Calculated properties

HSE06@PBE gives a sheet of ZrSSe [P3m1, No. 156] (thickness of 2 layers) (remark: doubtful: the k-mesh, or the interpolation on it, may be too coarse) an ionization potential of 6.1 eV.
DFT-r2SCAN gives TiSnS4 (110) [Imma, No. 74] (7.5 Å thin film) an ionization potential of 6.3 eV.
Experimentally, AlN (P63mc) has an ionisation energy of 9.5 eV (air-exposed epitaxial film, unchanged after sputter and anneal, synchrotron ARUPS). DFT-PBEsol gives the (11-20) surface of wurtzite AlN [P63mc] (11.0 Å film) an ionization potential of 5.9 eV.
Experimentally, HgTe (F-43m) has an ionisation energy of 5.5 eV (photoelectric threshold). DFT-PBEsol gives wurtzite mercury telluride (10-10) (16.0 Å thin film) an ionization potential of 4.8 eV.
DFT-PBEsol predicts that a (10-11) slab of carbon (C) [R-3, No. 148] (H-capped slab of thickness 10.3 Å) has an ionization potential of 3.9 eV.
r2SCAN+D3(BJ)-ATM predicts that KSrCO3F (11-20) [P-6m2, No. 187] (7.8 Å thin film) has an ionization potential of 5.7 eV.
DFT-PBEsol predicts that the (100) surface of beta-Ga2O3 [C2/m] (17.9 Å film) has an ionization potential of 7.1 eV.
DFT-PBEsol predicts that LiCoOSe (11-20) [R3m, No. 160] (4.7 Å thin film) has an ionization potential of 4.4 eV.
In experiments on PbTe (Fm-3m), the ionisation energy is 5 eV (photoemission threshold). DFT-PBEsol gives rocksalt lead telluride (110) [Fm-3m, No. 225] (9.1 Å thin film) an ionization potential of 4.7 eV.
PBEsol+D3 predicts that a (10-10) film of aluminum arsenide (AlAs) (about 14 Å thick, with phosphorus in place of the outermost arsenic) has an ionization potential of 5.5 eV.
DFT-PBE predicts that a sheet of Bi2InSbTe6 (remark: doubtful) has an ionization potential of 5.1 eV.
r2SCAN+D3(BJ) predicts that a sheet of ordered W0.5Mo0.5S2 [Cm, No. 8] (thickness of 2 layers) (remark: doubtful) has an ionization potential of 5.5 eV.
DFT (LDA) gives HgZn2Te3 (11-20) [P3m1, No. 156] (4.4 Å thin film) an ionization potential of 5.4 eV.
HSE06@PBE predicts that the (11-20) surface of rhombohedral BiAlO3 [R3c] (8.0 Å film) has an ionization potential of 6.6 eV.
DFT-PBE predicts that a (001) film of tin dioxide (SnO2) (about 8 Å thick, with germanium in place of the outermost tin) has an ionization potential of 7.4 eV.
DFT-PBE predicts that a sheet of AlGa5Se6 (remark: doubtful) has an ionization potential of 5.8 eV.